Crystal, Symmetry, System, Theory, Result
Ga2AlNAs2, P3m1, -, PBEsol, D(E) averaged from about 0.4 eV below to about 0.4 eV above EF 0.100 states/eV per atom
SnHfSe₂Te₂, P3m1, pressurized to 3 GPa, rev-vdW-DF2, volume per atom 26.1 A^3/atom
SnAlMn, P4/nmm, parallel spins, PBEsol, calculated E_gap 0.00 eV
Nb₇Ta, I4/mmm, -, GFN1-xTB (tight binding), GH 42.01 GPa; Hill Young's modulus EH 112.0 GPa; stiffness matrix element C11 172.7 GPa; stiffness matrix element C12 74.35 GPa; stiffness matrix element C13 88.85 GPa; stiffness matrix element C33 157.3 GPa
Sc₃As₂Se, C2/m, atomic ordering with Immm symmetry, r²SCAN, volume per atom 20.5 A^3/atom
Cd₂Ag₄SiGeS₈, Pm, (001) in-plane biaxial strain of +2%, HSE06, unit-cell parameter a 6.766 angstrom; cell length b 7.920 angstrom; lattice constant c 6.946 angstrom; crystallographic density Dx 4.521 g/cc; mean nearest-neighbor separation 2.322 angstrom; shortest Si nearest-neighbour distance 2.129 angstrom
SnH₃BrClF, Pnma, -, LDA, direction-averaged hole mass mh (harmonic mean) 3.024 m0
Rh₃Ir, Pm3̄m, -, PBEsol+DMFT, largest screened d-shell local moment in the paramagnetic phase 0.110 Bohr magnetons; maximum instantaneous local moment of a d shell 1.310 Bohr magnetons; quasiparticle mass renormalization 1.153
Sr3Ir, P6322, -, r2SCAN+rVV10, enthalpy of formation -0.12 eV atom⁻¹
GeSiC, Ima2, pressurized to 1.5 GPa, GFN1-xTB (tight binding), D(E) averaged from about 0.2 eV below to about 0.2 eV above EF 0.396 states/eV per atom
PtCoMnTi, Pmmm, -, PBEsol+DMFT, largest screened d-shell local moment in the paramagnetic phase 2.897 Bohr magnetons; maximum instantaneous local moment of a d shell 3.219 Bohr magnetons
Sn₄SSe₂Te, P4/mmm, -, r²SCAN, calculated E_gap 0.00 eV
V4Si2CN, P-3m1, -, PBEsol, enthalpy of formation -0.78 eV atom⁻¹
RuCl₂F₆, R3̄, -, r²SCAN, spin polarization near the Fermi level 100 %; maximum spin magnetic moment on a single atom 1.994 Bohr magnetons
SnCdSe2, P4/mmm, on the lattice of SnGeSe2, PBEsol, calculated E_gap 0.00 eV
Hg₅Cu₄Mn, P4/mmm, (001) in-plane biaxial strain of -2.4%, r²SCAN, out-of-plane strain normal to (001) 3.749 %